DFT results

- MnPd3Al4 (P4/mmm): DFT (PBEsol) polycrystalline transverse sound velocity 2.953 km s⁻¹, Debye temperature derived from elastic moduli 413.0 K
- Bi2Sb4SeTe8 (Cm), free-standing 2D crystal, number of layers: 1: PET-OMat-S+D3(BJ) (machine-learned potential) energy of cleavage 0.4 J/m2
- MgCd5STe5 (P3m1), neutral Cd-site vacancy (site 2 of 5), 36-atom cell, chemical potentials of the pure elements: SevenNet-0 (machine-learned potential) formation energy E_f 1.5 eV
- CoAgAl3 (P3m1): DFT (PBEsol) DOS within ~0.4 eV of EF 0.311 states/eV per atom
- MnAlTe4 (P2/m), sheet, 2 layers: optB88-vdW net spin moment 0.5 Bohr magnetons per atom
- MnGa2O4 (I-4), neutral Ga-site vacancy (site 1 of 2), periodic cell with 35 atoms: r2SCAN meta-GGA mean outward NN displacement Δr around the defect 0.418 Å, largest displacement magnitude among host-lattice atoms 0.487 Å
- Y2Cu2P3 (P-1), neutral P-site vacancy (4-fold site), 28-atom cell, chemical potentials of the pure elements: r²SCAN+SOC (remark: doubtful: it includes the strain energy of another functional's geometry) formation energy E_f 3.3 eV
- In2MnTeO8 (Cmmm): HISS maximum local spin moment 2.818 Bohr magnetons
- Ti3RhPt2, thin (110)-oriented layer, ~8 Å thick ({110} of the parent tetragonal lattice), outermost Pt replaced by Pd: HISS DOS within ~0.2 eV of EF 0.382 states/eV per atom, electron spin polarization in an energy window around EF 5.60 %, maximum local spin moment 1.395 Bohr magnetons
- beta′-MoO3 (P21/c): r²SCAN+rVV10 (remark: doubtful: it includes the strain energy of another functional's geometry) formation enthalpy -2.1 eV atom⁻¹ [measured: MoO3 (orthorhombic, Pnma): formation enthalpy = -745 kJ/mol (298 K)]
- HgInPSe (R3m): WC calculated energy gap between occupied and unoccupied states 0.000 eV
- VCoNi2Si5 (Imm2), (010)-oriented surface, 7.6 Å thick layer: TM DOS within ~0.2 eV of EF 0.418 states/eV per atom
- β-MoSi2 (P6222), Cu incorporated on the Si sublattice, 1-in-18 replacement: DFT (PBEsol) calculated energy gap between occupied and unoccupied states 0.000 eV
- BaY4In5 (P4/mmm): DFT (PBEsol) min. optical phonon freq. at Γ (imag. as negative) 40.95 1/cm
- MnNb2S6 (C2/m), free-standing 2D crystal, number of layers: 1: HSE06 hybrid DFT (remark: not the ground state; doubtful: it includes the strain energy of another functional's geometry) formation enthalpy -0.9 eV atom⁻¹
- FrAt (Pm-3m): TASK electron effective mass 0.26 m_0
- ZrS2 (P63mc), As incorporated on the S sublattice (site 1 of 2), 1-in-16 replacement: r²SCAN+D3(BJ) substitutional energy 3.0 eV
- MgZrNb2O8 (P2), neutral Nb-site vacancy (site 2 of 2), 48-atom cell, chemical potentials of the pure elements: r²SCAN+D3(BJ) (remark: doubtful: it includes the strain energy of another functional's geometry) formation energy E_f 18.3 eV
- CsTl2NbTe4 (I-42m), (100)-oriented surface, 20.5 Å thick layer: HSE06 hybrid DFT calculated band-gap energy 1.9 eV
- ordered Ga0.8Al0.2Sb (I-4), (100)-oriented surface, 19.4 Å thick layer: PET-OMAD-S (machine-learned potential) specific surface energy 0.7 J/m2
- V4Ni2P3 (Amm2): DFT (PBEsol) cell length a 3.342 Å, b-axis lattice constant 10.47 Å, c 5.989 Å, density 6.562 g/cc, mean nearest-neighbor separation 2.313 Å, shortest interatomic distance 2.234 Å
- ordered BiOBr0.5I0.5, free-standing 2D crystal: r2SCAN meta-GGA (remark: doubtful) CBM depth below vacuum 4.9 eV
- AgSO4 (I-4): HSE06 hybrid DFT DOS within ~0.4 eV of EF 0.359 states/eV per atom
- SrMgInAl2 (Imm2), neutral Al-on-Mg antisite, 25-atom cell, chemical potentials of the pure elements: DFT (PBEsol) formation energy E_f 0.1 eV